Calculations on TiVAl2 intermetallic (space group P4/mmm) with r2SCAN meta-GGA yield a unit-cell edge length a of 2.731 angstrom and a c lattice constant of 8.055 angstrom.
With r2SCAN meta-GGA, we obtain for Li substituting for Pt in L12 Pt3Ag (space group Pm-3m) (Li doping level: 16.7%) a unit-cell edge length a of 3.942 angstrom, an average nearest-neighbor distance at the 12-coordinate dopant site of 2.788 angstrom and a relative change in volume per atom of -1.906 %.
With r2SCAN meta-GGA, we obtain for V8Rh (space group I4/mmm) a unit-cell edge length a of 8.916 angstrom and a c lattice constant of 2.988 angstrom.
Calculations on the (11-20) surface of FeCo4Ni (space group P3m1) (4.9 Å film) with HSE12 (remark: doubtful: it includes the strain energy of another functional's geometry) yield a surface energy σ of 1.09 J/m².
With DFT (PBEsol), we obtain for a neutral N vacancy (next to 1 Ga and 3 In) in InGaAlN3 (space group P63mc) (48-atom cell, from the pure elements) an energy of formation of 1.37 eV.
Calculations on MgSn2Sb2 (space group Cmc21) with r2SCAN meta-GGA yield a unit-cell edge length a of 4.678 angstrom, a unit-cell edge length b of 17.41 angstrom, a c lattice constant of 7.199 angstrom, a mass density of 5.724 g/cm^3, an average nearest-neighbor distance of 2.959 angstrom and a minimum distance between any two atoms of 2.901 angstrom.
With r2SCAN meta-GGA, we obtain for Ca2AgZn4Ge3 (space group P-4m2) a DOS near EF (about ±0.4 eV) of 0.247 states/eV per atom.
Calculations on a neutral Sc-on-Ge antisite defect in YScGe2O7 (space group C2) (simulation box of 33 atoms) with DD-RSH-CAM (remark: doubtful) yield a theoretical largest Eg near the Fermi energy of 4.560 eV.
With r2SCAN meta-GGA, we obtain for vanadium substituting for Mn (site 1 of 3) in MnGa intermetallic (space group R-3m) (1 of 13 replaced) (remark: doubtful) a unit-cell edge length a of 12.83 angstrom, a c lattice constant of 7.905 angstrom, an average nearest-neighbor distance at the 12-coordinate dopant site of 2.602 angstrom and a relative change in volume per atom of 1.521 %.
With r2SCAN meta-GGA, we obtain for Sc substituting for Nb in A15 Nb3Te (1 of 24 replaced) a substitution energy of -0.19 eV.
With HSE06 hybrid DFT, we obtain for Ni substituting for Au (site 1 of 3) in Au5Cu3 intermetallic (space group Cmmm) (1 of 20 replaced) a DOS near EF (about ±0.4 eV) of 0.238 states/eV per atom.
Calculations on a (100) surface slab of Sc2Au2Zn3 intermetallic (around 9 Å in thickness, indices relative to the ordered structure's axes, outermost Au exchanged for Cu) with r2SCAN meta-GGA yield a work function of 3.62 eV.